Relaxed structures from a DFT study of AlH(dmap) adsorbed on Al-terminated NiAl(100)

They can include metastable forms and reference structures, such as a clean host or a free molecule. Learned potentials proposed many of the starting structures, and made any amorphous part.

A slab (Al49C5H13NNi36O), relaxed in rev-vdW-DF2 with the first 48 atoms held:
105
Lattice="10.3862 0 0 -3.9947 9.5872 0 0 0 27.5" pbc="T T F"
Al 1.997 0.4 6
Al 5.992 1.198 6
Al -0.399 1.997 6
Al 3.595 2.796 6
Al 7.59 3.595 6
Al 1.198 4.394 6
Al 5.193 5.193 6
Al -1.198 5.992 6
Al 2.796 6.791 6
Al 6.791 7.59 6
Al 0.399 8.389 6
Al 4.394 9.188 6
Ni 0 0 7.44
Ni 3.995 0.799 7.44
Ni 7.989 1.598 7.44
Ni 1.598 2.397 7.44
Ni 5.593 3.196 7.44
Ni -0.799 3.995 7.44
Ni 3.196 4.794 7.44
Ni 7.19 5.593 7.44
Ni 0.799 6.392 7.44
Ni 4.794 7.19 7.44
Ni -1.598 7.989 7.44
Ni 2.397 8.788 7.44
Al 1.997 0.4 8.881
Al 5.992 1.198 8.881
Al -0.399 1.997 8.881
Al 3.595 2.796 8.881
Al 7.59 3.595 8.881
Al 1.198 4.394 8.881
Al 5.193 5.193 8.881
Al -1.198 5.992 8.881
Al 2.796 6.791 8.881
Al 6.791 7.59 8.881
Al 0.399 8.389 8.881
Al 4.394 9.188 8.881
Ni 0 0 10.321
Ni 3.995 0.799 10.321
Ni 7.989 1.598 10.321
Ni 1.598 2.397 10.321
Ni 5.593 3.196 10.321
Ni -0.799 3.995 10.321
Ni 3.196 4.794 10.321
Ni 7.19 5.593 10.321
Ni 0.799 6.392 10.321
Ni 4.794 7.19 10.321
Ni -1.598 7.989 10.321
Ni 2.397 8.788 10.321
Al 1.21 4.403 11.748
Al 1.989 0.384 11.76
Al 5.99 1.207 11.755
Al -0.4 1.972 11.75
Al 3.601 2.812 11.754
Al 7.587 3.612 11.771
Al 5.203 5.197 11.775
Al -1.217 5.99 11.772
Al 2.816 6.799 11.787
Al 6.794 7.582 11.78
Al 0.378 8.393 11.759
Al 4.403 9.169 11.791
Ni 3.983 0.826 13.173
Ni 7.986 1.621 13.182
Ni 1.588 2.403 13.152
Ni -0.754 3.949 13.182
Ni 3.206 4.826 13.232
Ni 0.775 6.394 13.172
Ni 2.373 8.797 13.164
Ni 5.604 3.17 13.264
Ni 7.178 5.601 13.31
Ni 4.836 7.161 13.346
Ni -1.585 7.985 13.307
Ni 6.389 9.555 13.255
Al 2.014 0.465 14.597
Al 5.976 1.181 14.631
Al -0.383 1.972 14.614
Al 3.553 2.786 14.596
Al 7.648 3.574 14.622
Al 1.217 4.378 14.599
Al 5.182 5.092 14.632
Al -1.147 5.928 14.602
Al 0.403 8.434 14.625
Al 2.633 6.816 14.687
Al 6.878 7.627 14.671
Al 4.314 9.275 14.659
H 4.98 5.41 16.313
Al 4.577 7.183 16.289
O 6.442 7.488 16.488
H -1.446 8.306 17.292
C 6.835 8.084 17.736
H -3.737 9.176 17.671
C -2.089 7.831 18.047
H -1.875 6.751 18.052
H 4.47 9.586 18.139
H 2.877 8.808 18.186
N 4.506 7.468 18.344
H 2.688 6.429 18.594
C 3.887 8.79 18.619
H 4.15 5.423 18.757
C 5.928 7.434 18.784
H 6.219 6.375 18.873
C 3.711 6.401 18.994
H -1.833 8.257 19.03
H 3.836 8.959 19.709
H 6.04 7.917 19.772
H 3.689 6.547 20.087

A slab (Al49C5H13NNi36O), relaxed in rev-vdW-DF2 with the first 48 atoms held:
105
Lattice="10.3862 0 0 -3.9947 9.5872 0 0 0 27.5" pbc="T T F"
Al 1.997 0.4 6
Al 5.992 1.198 6
Al -0.399 1.997 6
Al 3.595 2.796 6
Al 7.59 3.595 6
Al 1.198 4.394 6
Al 5.193 5.193 6
Al -1.198 5.992 6
Al 2.796 6.791 6
Al 6.791 7.59 6
Al 0.399 8.389 6
Al 4.394 9.188 6
Ni 0 0 7.44
Ni 3.995 0.799 7.44
Ni 7.989 1.598 7.44
Ni 1.598 2.397 7.44
Ni 5.593 3.196 7.44
Ni -0.799 3.995 7.44
Ni 3.196 4.794 7.44
Ni 7.19 5.593 7.44
Ni 0.799 6.392 7.44
Ni 4.794 7.19 7.44
Ni -1.598 7.989 7.44
Ni 2.397 8.788 7.44
Al 1.997 0.4 8.881
Al 5.992 1.198 8.881
Al -0.399 1.997 8.881
Al 3.595 2.796 8.881
Al 7.59 3.595 8.881
Al 1.198 4.394 8.881
Al 5.193 5.193 8.881
Al -1.198 5.992 8.881
Al 2.796 6.791 8.881
Al 6.791 7.59 8.881
Al 0.399 8.389 8.881
Al 4.394 9.188 8.881
Ni 0 0 10.321
Ni 3.995 0.799 10.321
Ni 7.989 1.598 10.321
Ni 1.598 2.397 10.321
Ni 5.593 3.196 10.321
Ni -0.799 3.995 10.321
Ni 3.196 4.794 10.321
Ni 7.19 5.593 10.321
Ni 0.799 6.392 10.321
Ni 4.794 7.19 10.321
Ni -1.598 7.989 10.321
Ni 2.397 8.788 10.321
Al 7.597 3.597 11.736
Al 5.198 5.204 11.741
Al 1.995 0.403 11.781
Al 5.975 1.188 11.758
Al -0.387 1.982 11.767
Al 3.586 2.78 11.768
Al 1.208 4.388 11.771
Al -1.2 6.006 11.778
Al 2.787 6.795 11.762
Al 6.799 7.6 11.789
Al 0.395 8.395 11.768
Al 4.402 9.191 11.769
Ni 5.606 3.208 13.148
Ni 7.953 1.619 13.168
Ni -0.789 3.973 13.18
Ni 3.238 4.789 13.175
Ni 7.196 5.583 13.169
Ni 0.774 6.389 13.227
Ni 4.769 7.189 13.209
Ni 3.979 0.79 13.291
Ni 1.592 2.415 13.319
Ni -1.585 8.017 13.313
Ni 2.426 8.795 13.257
Ni -3.981 9.571 13.283
Al 5.997 1.246 14.611
Al -0.475 2.015 14.596
Al 3.654 2.842 14.611
Al 7.567 3.597 14.597
Al 1.229 4.423 14.634
Al 5.22 5.176 14.609
Al 2.812 6.749 14.605
Al 0.483 8.37 14.601
Al 4.392 9.213 14.636
Al 1.968 0.471 14.651
Al -1.215 5.848 14.682
Al 6.712 7.505 14.681
Al -1.604 7.777 16.33
H 0.18 8.21 16.269
O 2.03 0.044 16.477
H 3.354 1.41 17.297
H 1.107 2.374 17.467
C 2.522 0.757 17.628
C 1.427 1.633 18.216
N -1.452 7.934 18.384
H 0.205 9.203 18.403
H 0.544 1.053 18.519
H 0.425 6.963 18.472
H -3.496 8.504 18.46
C -0.873 9.293 18.597
H -0.986 5.905 18.731
H 7.207 6.787 18.783
C -0.561 6.895 18.95
C -2.813 7.807 18.959
H 1.814 2.18 19.091
H 2.981 0.011 19.649
H -0.46 7.024 20.041
H -2.79 8.014 20.043

A slab (Al49C5H13NNi36O), relaxed in rev-vdW-DF2 with the first 48 atoms held:
105
Lattice="10.3862 0 0 -3.9947 9.5872 0 0 0 27.5" pbc="T T F"
Al 1.997 0.4 6
Al 5.992 1.198 6
Al -0.399 1.997 6
Al 3.595 2.796 6
Al 7.59 3.595 6
Al 1.198 4.394 6
Al 5.193 5.193 6
Al -1.198 5.992 6
Al 2.796 6.791 6
Al 6.791 7.59 6
Al 0.399 8.389 6
Al 4.394 9.188 6
Ni 0 0 7.44
Ni 3.995 0.799 7.44
Ni 7.989 1.598 7.44
Ni 1.598 2.397 7.44
Ni 5.593 3.196 7.44
Ni -0.799 3.995 7.44
Ni 3.196 4.794 7.44
Ni 7.19 5.593 7.44
Ni 0.799 6.392 7.44
Ni 4.794 7.19 7.44
Ni -1.598 7.989 7.44
Ni 2.397 8.788 7.44
Al 1.997 0.4 8.881
Al 5.992 1.198 8.881
Al -0.399 1.997 8.881
Al 3.595 2.796 8.881
Al 7.59 3.595 8.881
Al 1.198 4.394 8.881
Al 5.193 5.193 8.881
Al -1.198 5.992 8.881
Al 2.796 6.791 8.881
Al 6.791 7.59 8.881
Al 0.399 8.389 8.881
Al 4.394 9.188 8.881
Ni 0 0 10.321
Ni 3.995 0.799 10.321
Ni 7.989 1.598 10.321
Ni 1.598 2.397 10.321
Ni 5.593 3.196 10.321
Ni -0.799 3.995 10.321
Ni 3.196 4.794 10.321
Ni 7.19 5.593 10.321
Ni 0.799 6.392 10.321
Ni 4.794 7.19 10.321
Ni -1.598 7.989 10.321
Ni 2.397 8.788 10.321
Al 6.006 1.207 11.749
Al 1.997 0.413 11.768
Al -0.39 2 11.772
Al 3.58 2.793 11.77
Al 7.606 3.604 11.786
Al 1.2 4.388 11.775
Al 5.172 5.197 11.759
Al -1.194 5.975 11.792
Al 2.787 6.777 11.76
Al 6.788 7.598 11.757
Al 0.4 8.365 11.751
Al 4.401 9.203 11.756
Ni 4.042 0.757 13.182
Ni 8.003 1.633 13.236
Ni 5.572 3.199 13.177
Ni 7.158 5.6 13.174
Ni 4.782 7.215 13.176
Ni -1.603 8.01 13.18
Ni 2.388 8.796 13.158
Ni 1.593 2.398 13.297
Ni -0.767 3.97 13.327
Ni 3.208 4.788 13.294
Ni 0.79 6.359 13.257
Ni -3.979 9.564 13.267
Al 2.059 0.378 14.622
Al 6.013 1.184 14.598
Al -0.405 1.909 14.628
Al 3.646 2.735 14.604
Al 1.277 4.415 14.643
Al 5.186 5.231 14.637
Al 2.813 6.85 14.593
Al 6.773 7.574 14.635
Al 0.414 8.365 14.611
Al 4.357 9.18 14.594
Al 7.437 3.621 14.695
Al -1.287 6.081 14.668
H -0.591 2.235 16.306
Al -1.003 4.006 16.307
O 0.87 4.313 16.468
H 1.724 6.051 17.197
H 3.323 4.258 17.591
C 1.337 5.086 17.587
H -0.33 6.365 18.08
H 7.875 5.846 18.152
N -0.977 4.401 18.333
C 2.479 4.369 18.289
C 0.103 5.425 18.453
H 2.197 3.366 18.639
H 7.326 4.222 18.636
H 0.224 2.691 18.701
C 8.115 4.973 18.776
H 8.869 2.467 18.979
C -0.679 3.167 19.096
H 2.823 4.965 19.149
H 0.38 5.558 19.514
H 8.169 5.268 19.838
H -0.541 3.401 20.166

A slab (Al49C5H13NNi36O), relaxed in rev-vdW-DF2 with the first 48 atoms held:
105
Lattice="10.3862 0 0 -3.9947 9.5872 0 0 0 27.5" pbc="T T F"
Al 1.997 0.4 6
Al 5.992 1.198 6
Al -0.399 1.997 6
Al 3.595 2.796 6
Al 7.59 3.595 6
Al 1.198 4.394 6
Al 5.193 5.193 6
Al -1.198 5.992 6
Al 2.796 6.791 6
Al 6.791 7.59 6
Al 0.399 8.389 6
Al 4.394 9.188 6
Ni 0 0 7.44
Ni 3.995 0.799 7.44
Ni 7.989 1.598 7.44
Ni 1.598 2.397 7.44
Ni 5.593 3.196 7.44
Ni -0.799 3.995 7.44
Ni 3.196 4.794 7.44
Ni 7.19 5.593 7.44
Ni 0.799 6.392 7.44
Ni 4.794 7.19 7.44
Ni -1.598 7.989 7.44
Ni 2.397 8.788 7.44
Al 1.997 0.4 8.881
Al 5.992 1.198 8.881
Al -0.399 1.997 8.881
Al 3.595 2.796 8.881
Al 7.59 3.595 8.881
Al 1.198 4.394 8.881
Al 5.193 5.193 8.881
Al -1.198 5.992 8.881
Al 2.796 6.791 8.881
Al 6.791 7.59 8.881
Al 0.399 8.389 8.881
Al 4.394 9.188 8.881
Ni 0 0 10.321
Ni 3.995 0.799 10.321
Ni 7.989 1.598 10.321
Ni 1.598 2.397 10.321
Ni 5.593 3.196 10.321
Ni -0.799 3.995 10.321
Ni 3.196 4.794 10.321
Ni 7.19 5.593 10.321
Ni 0.799 6.392 10.321
Ni 4.794 7.19 10.321
Ni -1.598 7.989 10.321
Ni 2.397 8.788 10.321
Al 2.004 0.404 11.739
Al -0.405 2.004 11.734
Al 5.992 1.206 11.767
Al 3.599 2.811 11.791
Al 7.572 3.602 11.768
Al 1.215 4.4 11.783
Al 5.197 5.194 11.779
Al -1.202 5.998 11.771
Al 2.803 6.791 11.773
Al 6.781 7.577 11.764
Al 0.41 8.377 11.762
Al 4.389 9.17 11.759
Ni 0.005 0.019 13.145
Ni 4 0.769 13.191
Ni 8.014 1.577 13.174
Ni 1.578 2.389 13.16
Ni -0.82 3.992 13.175
Ni 0.815 6.366 13.242
Ni -1.614 8.021 13.178
Ni 5.574 3.202 13.271
Ni 3.219 4.827 13.33
Ni 7.217 5.6 13.313
Ni 4.794 7.177 13.289
Ni 2.392 8.822 13.267
Al 1.972 0.416 14.611
Al 6.003 1.216 14.636
Al -0.392 1.975 14.602
Al 7.64 3.54 14.604
Al 5.281 5.195 14.643
Al -1.179 6.022 14.635
Al 2.756 6.872 14.621
Al 6.811 7.665 14.6
Al 0.353 8.391 14.606
Al 4.438 9.214 14.608
Al 3.542 2.68 14.668
Al 1.073 4.311 14.688
Al 3.011 4.712 16.308
H 2.71 6.503 16.301
O 4.856 5.143 16.465
H 6.321 3.895 17.225
C 5.583 4.636 17.597
H 7.085 6.177 17.588
H 4.543 2.814 18.105
H 2.333 2.444 18.175
N 3.182 4.375 18.338
C 6.346 5.756 18.286
C 4.575 3.853 18.468
H 1.192 3.73 18.639
H 5.691 6.574 18.617
H 3.619 6.423 18.692
C 2.211 3.348 18.788
H 1.927 5.95 18.966
C 2.972 5.634 19.091
H 6.888 5.358 19.159
H 4.879 3.848 19.531
H 2.37 3.109 19.853
H 3.186 5.482 20.162
